Relaxed structures from a DFT study of S on Al's site at the 1/2⟨110⟩ 60° dislocation in Al (Fm-3m)

They can include metastable forms and reference structures, such as a clean host or a free molecule. Learned potentials proposed many of the starting structures, and made any amorphous part.

The defect in the dipole's cell (Al629S), relaxed in PBEsol with the first 423 atoms held:
630
Lattice="43.3893 0 -0.7098 1.2841 27.7781 0.7352 0 0 8.5178" pbc="T T T"
Al 42.283 10.453 -0.291
Al 39.009 12.646 -0.262
Al 24.313 5.518 -0.17
Al 40.767 8.048 -0.192
Al 37.442 10.248 -0.186
Al 36.067 0.99 -0.058
Al 32.639 3.179 -0.118
Al 37.671 3.33 -0.068
Al 29.294 5.449 -0.14
Al 34.268 5.519 -0.109
Al 39.254 5.678 -0.104
Al 26.018 7.792 -0.125
Al 30.944 7.769 -0.119
Al 21.109 7.94 -0.125
Al 35.867 7.873 -0.133
Al 32.569 10.109 -0.125
Al 22.811 10.21 -0.08
Al 41.154 1.187 -0.003
Al 42.734 3.523 -0.03
Al 2.209 8.272 0.344
Al 3.698 10.674 0.251
Al 0.896 5.864 0.652
Al 2.873 1.386 0.794
Al 4.491 3.717 0.83
Al 39.265 24.295 0.781
Al 44.328 24.488 0.819
Al 40.845 26.63 0.753
Al 41.233 19.77 0.943
Al 42.745 22.14 0.854
Al 8.019 1.49 0.991
Al 42.991 15.171 1.014
Al 39.718 17.365 1.043
Al 18.273 1.177 1.109
Al 13.153 1.408 1.09
Al 9.747 3.768 1.118
Al 6.125 5.994 1.135
Al 41.42 12.756 1.096
Al 38.171 14.949 1.142
Al 20.053 3.373 1.179
Al 14.944 3.61 1.175
Al 21.814 5.596 1.242
Al 43.195 8.152 1.166
Al 39.868 10.345 1.187
Al 36.594 12.546 1.214
Al 35.153 3.246 1.332
Al 26.805 5.466 1.262
Al 31.78 5.468 1.298
Al 36.758 5.592 1.316
Al 16.768 5.804 1.251
Al 41.759 5.77 1.322
Al 11.492 6.012 1.274
Al 28.48 7.762 1.299
Al 33.406 7.808 1.298
Al 23.559 7.853 1.292
Al 18.676 8.045 1.302
Al 38.322 7.954 1.264
Al 13.914 8.303 1.338
Al 35.008 10.167 1.269
Al 38.609 1.086 1.392
Al 40.196 3.424 1.367
Al 9.278 8.399 1.398
Al 20.391 10.314 1.353
Al 15.6 10.571 1.396
Al 17.28 12.84 1.433
Al 10.841 10.766 1.463
Al 12.485 13.056 1.479
Al 14.131 15.335 1.505
Al 9.285 15.421 1.545
Al 15.8 17.611 1.541
Al 2.543 26.828 1.519
Al 4.59 8.361 1.597
Al 6.091 10.733 1.584
Al 7.673 13.087 1.55
Al 4.438 15.35 1.617
Al 1.169 17.57 1.647
Al 6.042 17.709 1.586
Al 10.927 17.733 1.557
Al 2.744 19.945 1.594
Al 12.593 20.028 1.586
Al 7.667 20.05 1.58
Al 4.342 22.299 1.57
Al 14.298 22.302 1.631
Al 9.317 22.37 1.6
Al 5.97 24.639 1.578
Al 7.621 26.969 1.622
Al 2.851 12.971 1.67
Al 16.026 24.549 1.694
Al 10.992 24.67 1.651
Al 12.698 26.944 1.728
Al 1.298 10.569 1.763
Al 17.784 26.762 1.766
Al 1.9 3.621 2.147
Al 38.295 26.529 2.14
Al 0.314 1.288 2.159
Al 3.465 5.945 2.217
Al 41.802 24.394 2.223
Al 43.389 26.731 2.198
Al 5.437 1.463 2.298
Al 43.678 19.864 2.326
Al 40.24 22.048 2.268
Al 7.12 3.751 2.441
Al 43.83 12.869 2.449
Al 42.132 17.473 2.403
Al 15.714 1.298 2.523
Al 10.59 1.477 2.476
Al 42.283 10.453 2.548
Al 40.58 15.061 2.495
Al 17.508 3.488 2.596
Al 12.357 3.721 2.583
Al 40.767 8.048 2.648
Al 39.009 12.646 2.577
Al 32.639 3.179 2.722
Al 29.294 5.449 2.7
Al 24.312 5.518 2.669
Al 34.268 5.519 2.73
Al 19.304 5.694 2.663
Al 39.254 5.678 2.736
Al 14.176 5.92 2.684
Al 8.78 6.023 2.666
Al 26.018 7.792 2.714
Al 30.943 7.769 2.72
Al 21.109 7.94 2.714
Al 35.867 7.873 2.706
Al 16.274 8.166 2.736
Al 32.569 10.109 2.714
Al 37.442 10.248 2.653
Al 36.067 0.99 2.781
Al 41.154 1.187 2.837
Al 37.671 3.33 2.771
Al 42.734 3.523 2.809
Al 11.592 8.408 2.785
Al 22.811 10.21 2.76
Al 17.988 10.436 2.791
Al 13.221 10.698 2.846
Al 19.672 12.708 2.832
Al 6.946 8.365 2.88
Al 8.466 10.761 2.934
Al 14.886 12.964 2.875
Al 10.078 13.096 2.929
Al 16.541 15.235 2.907
Al 11.711 15.399 2.942
Al 5.264 13.044 3.023
Al 6.861 15.402 2.995
Al 3.602 17.651 3.031
Al 8.484 17.739 2.988
Al 13.367 17.689 2.969
Al 5.204 20.01 3.003
Al 15.051 19.967 3.008
Al 10.131 20.057 3.002
Al 1.852 22.226 2.984
Al 6.83 22.35 3.002
Al 11.806 22.353 3.037
Al 3.457 24.572 2.968
Al 8.481 24.676 3.034
Al 5.082 26.911 2.983
Al 3.698 10.674 3.091
Al 2.017 15.271 3.087
Al 16.796 22.224 3.058
Al 13.506 24.626 3.097
Al 10.161 26.978 3.105
Al 2.209 8.272 3.184
Al 15.237 26.868 3.173
Al 0.896 5.864 3.491
Al 2.873 1.386 3.633
Al 39.265 24.295 3.62
Al 40.845 26.63 3.592
Al 4.491 3.717 3.669
Al 42.745 22.14 3.694
Al 44.328 24.488 3.658
Al 8.019 1.49 3.83
Al 41.233 19.77 3.782
Al 18.273 1.177 3.948
Al 13.153 1.408 3.929
Al 41.42 12.756 3.935
Al 42.991 15.171 3.853
Al 39.718 17.365 3.882
Al 20.053 3.373 4.018
Al 14.944 3.61 4.014
Al 9.747 3.768 3.958
Al 6.125 5.994 3.974
Al 43.195 8.152 4.005
Al 39.868 10.345 4.027
Al 38.171 14.949 3.981
Al 26.805 5.466 4.102
Al 31.78 5.468 4.137
Al 21.814 5.596 4.082
Al 16.768 5.804 4.09
Al 11.492 6.012 4.114
Al 28.48 7.762 4.138
Al 33.406 7.808 4.137
Al 23.559 7.853 4.131
Al 18.676 8.045 4.142
Al 38.322 7.954 4.104
Al 35.008 10.167 4.108
Al 36.594 12.546 4.053
Al 38.609 1.086 4.231
Al 35.153 3.246 4.171
Al 40.196 3.424 4.206
Al 36.758 5.592 4.155
Al 41.759 5.77 4.161
Al 13.914 8.303 4.177
Al 9.278 8.399 4.238
Al 20.391 10.314 4.192
Al 15.6 10.571 4.235
Al 10.841 10.766 4.302
Al 17.28 12.84 4.272
Al 12.485 13.056 4.318
Al 14.131 15.335 4.344
Al 4.59 8.361 4.436
Al 6.091 10.733 4.423
Al 7.673 13.087 4.389
Al 9.285 15.421 4.384
Al 15.8 17.611 4.38
Al 6.042 17.709 4.425
Al 10.927 17.733 4.397
Al 2.744 19.945 4.433
Al 12.593 20.028 4.425
Al 7.667 20.05 4.419
Al 4.342 22.299 4.409
Al 9.317 22.37 4.44
Al 5.97 24.639 4.417
Al 2.543 26.828 4.358
Al 2.851 12.971 4.509
Al 4.438 15.35 4.456
Al 1.169 17.57 4.487
Al 14.298 22.302 4.47
Al 16.026 24.549 4.533
Al 10.992 24.67 4.49
Al 7.621 26.969 4.461
Al 1.298 10.569 4.602
Al 17.784 26.762 4.605
Al 12.698 26.944 4.567
Al 0.314 1.288 4.998
Al 1.9 3.621 4.986
Al 38.295 26.529 4.98
Al 43.389 26.731 5.037
Al 5.437 1.463 5.137
Al 3.465 5.945 5.056
Al 40.24 22.048 5.107
Al 41.802 24.394 5.062
Al 42.132 17.473 5.243
Al 43.678 19.864 5.165
Al 10.59 1.477 5.316
Al 7.12 3.751 5.281
Al 43.83 12.869 5.289
Al 40.58 15.061 5.334
Al 15.714 1.298 5.362
Al 17.508 3.488 5.436
Al 12.357 3.721 5.422
Al 42.283 10.453 5.387
Al 39.009 12.646 5.417
Al 29.294 5.449 5.539
Al 24.312 5.518 5.508
Al 19.304 5.694 5.502
Al 14.176 5.92 5.523
Al 8.78 6.023 5.506
Al 35.867 7.873 5.545
Al 40.767 8.048 5.487
Al 37.442 10.248 5.493
Al 36.067 0.99 5.62
Al 32.639 3.179 5.561
Al 37.671 3.33 5.61
Al 42.734 3.523 5.648
Al 34.268 5.519 5.57
Al 39.254 5.678 5.575
Al 26.018 7.792 5.553
Al 30.944 7.769 5.56
Al 21.109 7.94 5.553
Al 16.274 8.166 5.576
Al 11.592 8.408 5.624
Al 32.569 10.109 5.554
Al 22.811 10.21 5.599
Al 17.988 10.436 5.63
Al 41.154 1.187 5.676
Al 6.946 8.365 5.72
Al 13.221 10.698 5.685
Al 19.672 12.708 5.671
Al 14.886 12.964 5.714
Al 16.541 15.235 5.746
Al 8.466 10.761 5.773
Al 10.078 13.096 5.768
Al 6.861 15.402 5.835
Al 11.711 15.399 5.781
Al 8.484 17.739 5.827
Al 13.367 17.689 5.809
Al 5.204 20.01 5.842
Al 15.051 19.967 5.847
Al 10.131 20.057 5.841
Al 1.852 22.226 5.823
Al 6.83 22.35 5.841
Al 3.457 24.572 5.807
Al 5.082 26.911 5.823
Al 3.698 10.674 5.93
Al 5.264 13.044 5.863
Al 2.017 15.271 5.926
Al 3.602 17.651 5.871
Al 16.796 22.224 5.897
Al 11.806 22.353 5.877
Al 13.506 24.626 5.936
Al 8.481 24.676 5.873
Al 10.161 26.978 5.945
Al 2.209 8.272 6.023
Al 15.237 26.868 6.012
Al 0.896 5.864 6.33
Al 40.845 26.63 6.432
Al 2.873 1.386 6.472
Al 4.491 3.717 6.508
Al 42.745 22.14 6.533
Al 39.265 24.295 6.459
Al 44.328 24.488 6.497
Al 41.233 19.77 6.622
Al 8.019 1.49 6.669
Al 42.991 15.171 6.692
Al 39.718 17.365 6.722
Al 18.273 1.177 6.787
Al 13.153 1.408 6.769
Al 9.747 3.768 6.797
Al 6.125 5.994 6.814
Al 43.195 8.152 6.845
Al 41.42 12.756 6.775
Al 38.171 14.949 6.82
Al 20.053 3.373 6.858
Al 14.944 3.61 6.853
Al 26.805 5.466 6.941
Al 21.814 5.596 6.921
Al 16.768 5.804 6.929
Al 38.322 7.954 6.943
Al 35.008 10.167 6.948
Al 39.868 10.345 6.866
Al 36.594 12.546 6.893
Al 35.153 3.246 7.01
Al 40.196 3.424 7.046
Al 31.78 5.468 6.976
Al 36.758 5.592 6.995
Al 41.759 5.77 7
Al 11.493 6.012 6.953
Al 28.48 7.762 6.977
Al 33.406 7.808 6.976
Al 23.559 7.853 6.971
Al 18.676 8.045 6.981
Al 13.914 8.303 7.016
Al 20.391 10.314 7.032
Al 38.609 1.086 7.071
Al 9.278 8.399 7.077
Al 15.6 10.571 7.074
Al 10.841 10.766 7.142
Al 17.28 12.84 7.112
Al 7.673 13.087 7.228
Al 12.485 13.056 7.157
Al 14.131 15.335 7.183
Al 9.285 15.421 7.223
Al 15.8 17.611 7.219
Al 10.927 17.733 7.236
Al 4.342 22.299 7.248
Al 2.543 26.828 7.197
Al 4.59 8.361 7.275
Al 6.091 10.733 7.262
Al 2.851 12.971 7.348
Al 4.438 15.35 7.295
Al 1.169 17.57 7.326
Al 6.042 17.709 7.265
Al 2.744 19.945 7.273
Al 12.593 20.028 7.264
Al 7.667 20.05 7.258
Al 14.298 22.302 7.31
Al 9.317 22.37 7.279
Al 5.97 24.639 7.256
Al 10.992 24.67 7.33
Al 7.621 26.969 7.301
Al 1.298 10.569 7.442
Al 16.026 24.549 7.372
Al 17.784 26.762 7.445
Al 12.698 26.944 7.406
Al 0.314 1.288 7.838
Al 1.9 3.621 7.826
Al 38.295 26.529 7.819
Al 3.465 5.945 7.895
Al 40.24 22.048 7.947
Al 41.802 24.394 7.901
Al 43.389 26.731 7.876
Al 5.437 1.463 7.977
Al 43.678 19.864 8.005
Al 7.12 3.751 8.12
Al 43.83 12.869 8.128
Al 42.132 17.473 8.082
Al 15.714 1.298 8.202
Al 10.59 1.477 8.155
Al 40.58 15.061 8.174
Al 17.508 3.488 8.275
Al 12.357 3.721 8.262
Al 19.304 5.694 8.341
Al 8.78 6.023 8.345
Al 14.176 5.92 8.362
Al 16.274 8.166 8.415
Al 11.592 8.408 8.464
Al 17.988 10.436 8.47
Al 13.221 10.698 8.524
Al 19.672 12.708 8.511
Al 6.946 8.365 8.559
Al 8.466 10.761 8.613
Al 14.886 12.964 8.553
Al 10.078 13.096 8.607
Al 16.541 15.235 8.586
Al 11.711 15.399 8.621
Al 13.367 17.689 8.648
Al 3.457 24.572 8.647
Al 5.264 13.044 8.702
Al 6.861 15.402 8.674
Al 3.602 17.651 8.71
Al 8.484 17.739 8.667
Al 5.204 20.01 8.681
Al 15.051 19.967 8.687
Al 10.131 20.057 8.68
Al 1.852 22.226 8.663
Al 16.796 22.224 8.737
Al 6.83 22.35 8.681
Al 11.806 22.353 8.716
Al 8.481 24.676 8.713
Al 5.082 26.911 8.662
Al 2.017 15.271 8.766
Al 13.506 24.626 8.776
Al 10.161 26.978 8.784
Al 15.237 26.868 8.852
Al 25.914 0.884 -0.255
Al 20.828 1.057 -0.302
Al 30.99 0.854 -0.152
Al 27.619 3.153 -0.185
Al 22.583 3.274 -0.231
Al 34.176 12.468 -0.159
Al 27.686 10.083 -0.097
Al 29.328 12.392 -0.088
Al 30.938 14.733 -0.098
Al 24.479 12.485 -0.048
Al 26.125 14.753 -0.018
Al 27.137 21.799 0.24
Al 32.494 21.826 0.349
Al 23.682 24.203 0.301
Al 28.881 24.062 0.389
Al 25.462 26.415 0.384
Al 30.596 26.336 0.492
Al 34.127 24.102 0.646
Al 35.739 26.433 0.671
Al 37.714 21.953 0.814
Al 23.369 0.959 1.129
Al 36.391 19.549 1.103
Al 28.452 0.846 1.207
Al 25.104 3.196 1.208
Al 34.907 17.145 1.199
Al 33.532 0.909 1.32
Al 30.13 3.146 1.27
Al 25.244 10.129 1.33
Al 30.13 10.077 1.311
Al 31.752 12.418 1.299
Al 33.348 14.775 1.27
Al 30.137 17.057 1.344
Al 26.903 12.415 1.355
Al 22.07 12.587 1.392
Al 28.53 14.725 1.35
Al 23.724 14.854 1.431
Al 31.629 19.447 1.38
Al 18.941 15.114 1.466
Al 25.387 17.123 1.453
Al 20.628 17.388 1.511
Al 27.012 19.389 1.498
Al 22.364 19.652 1.548
Al 17.505 19.882 1.587
Al 24.454 21.89 1.644
Al 19.312 22.126 1.642
Al 29.849 21.812 1.684
Al 26.27 24.096 1.736
Al 21.107 24.329 1.705
Al 28.023 26.351 1.847
Al 22.897 26.518 1.786
Al 31.502 24.078 1.886
Al 33.181 26.36 2.015
Al 35.148 21.872 2.105
Al 36.712 24.197 2.157
Al 38.802 19.664 2.42
Al 20.827 1.058 2.537
Al 37.308 17.252 2.533
Al 25.914 0.884 2.583
Al 22.584 3.273 2.609
Al 35.76 14.848 2.626
Al 30.993 0.854 2.687
Al 27.618 3.154 2.654
Al 27.685 10.081 2.741
Al 29.328 12.39 2.748
Al 34.175 12.469 2.679
Al 30.938 14.728 2.737
Al 32.515 17.082 2.698
Al 34.003 19.456 2.677
Al 24.479 12.475 2.794
Al 26.123 14.755 2.819
Al 27.772 17.024 2.81
Al 21.328 14.978 2.869
Al 23.013 17.248 2.915
Al 18.22 17.509 2.948
Al 29.335 19.419 2.9
Al 24.693 19.515 2.981
Al 19.946 19.776 2.999
Al 27.154 21.808 3.068
Al 21.857 22.007 3.052
Al 23.677 24.2 3.137
Al 18.56 24.447 3.125
Al 32.49 21.827 3.187
Al 28.874 24.071 3.231
Al 25.451 26.433 3.215
Al 20.34 26.641 3.194
Al 30.603 26.336 3.333
Al 34.128 24.101 3.486
Al 35.741 26.433 3.511
Al 37.716 21.952 3.653
Al 36.39 19.547 3.942
Al 28.453 0.85 4.046
Al 23.373 0.954 3.974
Al 25.104 3.195 4.046
Al 34.908 17.145 4.042
Al 30.131 3.147 4.109
Al 31.751 12.418 4.141
Al 33.346 14.775 4.111
Al 33.531 0.908 4.159
Al 25.244 10.129 4.171
Al 30.129 10.077 4.15
Al 26.902 12.412 4.191
Al 22.07 12.583 4.232
Al 28.537 14.709 4.197
Al 30.145 17.044 4.182
Al 27.026 19.347 4.244
Al 31.675 19.441 4.232
Al 23.721 14.85 4.267
Al 18.941 15.112 4.308
Al 25.385 17.112 4.306
Al 20.621 17.382 4.348
Al 22.348 19.647 4.414
Al 17.506 19.882 4.423
Al 29.828 21.804 4.513
Al 24.484 21.889 4.494
Al 19.31 22.126 4.481
Al 21.112 24.328 4.544
Al 26.238 24.163 4.553
Al 22.898 26.522 4.624
Al 31.5 24.069 4.725
Al 28.029 26.364 4.691
Al 35.156 21.873 4.944
Al 33.18 26.358 4.853
Al 36.713 24.198 4.997
Al 38.801 19.664 5.258
Al 25.914 0.884 5.426
Al 20.827 1.057 5.376
Al 22.583 3.272 5.449
Al 37.311 17.249 5.372
Al 30.996 0.857 5.526
Al 27.62 3.151 5.494
Al 34.176 12.468 5.52
Al 35.76 14.848 5.465
Al 32.506 17.087 5.547
Al 34.016 19.452 5.529
Al 27.686 10.083 5.581
Al 29.329 12.393 5.59
Al 24.475 12.477 5.635
Al 30.935 14.731 5.584
Al 26.12 14.728 5.653
Al 21.331 14.978 5.71
Al 27.757 16.984 5.654
Al 22.996 17.24 5.748
Al 29.342 19.391 5.69
Al 18.218 17.508 5.786
Al 24.725 19.486 5.832
Al 19.936 19.776 5.841
Al 27.174 21.964 5.836
Al 21.853 22.012 5.889
Al 32.5 21.821 6.021
Al 23.677 24.212 5.972
Al 18.561 24.447 5.964
Al 20.339 26.642 6.034
Al 28.92 24.096 6.074
Al 25.462 26.422 6.07
Al 30.612 26.349 6.172
Al 34.124 24.102 6.324
Al 35.741 26.432 6.35
Al 37.717 21.954 6.491
S 27.115 19.78 6.692
Al 23.372 0.956 6.813
Al 36.397 19.547 6.785
Al 28.452 0.848 6.887
Al 30.13 3.146 6.948
Al 25.103 3.198 6.887
Al 34.907 17.144 6.88
Al 33.534 0.909 6.999
Al 25.243 10.128 7.009
Al 30.128 10.077 6.989
Al 26.901 12.405 7.035
Al 31.753 12.414 6.98
Al 28.537 14.7 7.048
Al 33.342 14.778 6.95
Al 30.103 17.079 7.035
Al 22.069 12.585 7.073
Al 23.728 14.859 7.105
Al 18.941 15.111 7.147
Al 25.387 17.102 7.137
Al 31.634 19.462 7.084
Al 20.613 17.379 7.189
Al 22.34 19.646 7.242
Al 17.506 19.882 7.266
Al 24.425 21.901 7.314
Al 19.312 22.127 7.321
Al 29.884 21.817 7.354
Al 26.273 24.086 7.418
Al 21.109 24.331 7.383
Al 28.023 26.349 7.528
Al 22.901 26.519 7.466
Al 31.514 24.08 7.568
Al 33.184 26.363 7.694
Al 35.153 21.872 7.782
Al 36.714 24.198 7.835
Al 38.802 19.665 8.101
Al 37.311 17.249 8.212
Al 35.76 14.847 8.304
Al 32.503 17.089 8.377
Al 34.006 19.455 8.361
Al 21.335 14.981 8.546
Al 27.744 17.08 8.485
Al 23.006 17.244 8.59
Al 18.221 17.508 8.628
Al 24.738 19.505 8.619
Al 29.248 19.452 8.555
Al 19.943 19.778 8.681
Al 21.853 22.016 8.727
Al 18.559 24.447 8.803
Al 20.338 26.642 8.872
